{"compound": "Ca5P3", "space_group": "P63/mcm", "method": "r²SCAN+rVV10", "remark": "the magnetic order is undecided", "magnetic moment per atom [Bohr magnetons per atom]": 0.12}